Simulation summary

PBEsol predicts that Si: silicon with 1 F and 1 Sn added, and 3 Si removed, in charge state −1, structure 47fe9e has a total energy change from the initial state of -0.26 eV.